Computed values

Formula & Space group & Case & Theory & Remark & Conduction-band effective mass [m₀] & experiment \\
\hline
CdZnGe4O10 & Amm2 & (001)-plane biaxial strain: -1.6% & DFT (LDA) & - & 0.22 & - \\
Ba2YTaF12 & C222 & +1% uniaxial strain along [010] & AM05 & doubtful & 7.31 & - \\
GaIn2BN4 & P3m1 & - & DFT (PBEsol) & - & 0.10 & - \\
ScInN2 & Cmmm & - & DFT (PBE) & doubtful & 0.54 & - \\
lonsdaleite (carbon) & - & external pressure of 8 GPa & GFN1-xTB (tight binding) & - & 0.50 & C (diamond, Fd-3m) at ambient pressure: electron mass 0.386 m_e (single crystal, conductivity, time-resolved cyclotron resonance) \\
GeSi4C5 & I-4m2 & - & DFT (PBE) & doubtful & 0.30 & - \\
HfSi3C4 & P3m1 & - & DFT (r2SCAN) & doubtful & 0.83 & - \\
Ga4Al3N7 & R3m & - & DFT (LDA) & - & 0.24 & - \\
Ga2B3N3P2 & Cm & external pressure of 10 GPa & DFT (PBE) & - & 0.41 & - \\
orthorhombic germanium monosulfide & - & (100)-plane biaxial strain: +3% & rev-vdW-DF2 & - & 0.31 & - \\
MgPb2SSe2 & P-3m1 & - & DFT (LDA) & doubtful: the gap is so narrow that the bands may be inverted & 0.23 & - \\
magnesium metagermanate & C2/m & +2% biaxial strain in (001), no Poisson relaxation & DFT (PBEsol) & - & 0.33 & - \\
SnGe4Si7 & Cm & +2.25% [010] uniaxial strain, lateral dimensions fixed & DFT (LDA) & - & 0.29 & - \\
Pb3HfTi2O9 & P4/mmm & - & DFT (r2SCAN) & - & 0.78 & - \\
Pb3S2Se & Cmmm & - & DFT (PBEsol) & - & 0.16 & - \\
Sr2HfPbO6 & Pmm2 & - & SCAN & - & 0.26 & - \\
t-zirconium dioxide & - & - & DFT (PBEsol) & - & 0.76 & - \\
InGaS3 & C2/m & +2% biaxial strain in (100), no Poisson relaxation & DFT (PBE) & - & 0.10 & - \\
Ba2NF & P-3m1 & - & DFT (PBE) & - & 0.68 & - \\
Ga2AlBN4 & Cm & - & DFT (PBE) & - & 0.31 & - \\
3C-SiC & F-43m & - & DFT (LDA) & - & 0.29 & electron mass 0.31 m_e (zincblende) \\
thallium hexachlorostannate & Fm-3m & - & DFT (PBE) & - & 0.55 & - \\
MgZnSiO4 & C2/m & - & GLLB-SC & - & 0.43 & - \\
HfZr3O8 & Pmmm & external pressure of 9 GPa & DFT (PBE) & - & 0.80 & - \\
Al2SbAs & P3m1 & - & DFT (PBE) & doubtful: the gap is so narrow that the bands may be inverted & 0.09 & - \\
Li2SbNbO6 & R3 & - & DFT (LDA) & - & 0.81 & - \\
AlB3N4 & P3m1 & +2% biaxial strain in (11-20), no Poisson relaxation & GFN1-xTB (tight binding) & - & 1.57 & - \\
TiSi4C5 & R3m & - & DFT (PBE) & - & 0.98 & - \\
TaNbO5 & P2_1/m & (001)-plane biaxial strain: -3% & DFT (PBE) & - & 0.39 & - \\
MgCdZn2O4 & Cm & - & DFT (PBEsol) & - & 0.16 & - \\
Ga3Sc2AlPN5 & P3 & (11-20)-plane biaxial strain: +1.5% & DFT (PBEsol) & - & 0.72 & - \\
LuH3O3 & P6_3 & (11-20)-plane biaxial strain: +3% & TPSS & doubtful: the cell may not be fully relaxed & 0.45 & - \\